First-principles data

compound	symmetry	system	method	remark	net spin moment [μB per atom]
Cu2CeSiGe(100) surface	I4mm, no. 107	4.1 Å slab	r²SCAN	doubtful: the cell isn't fully relaxed	0.2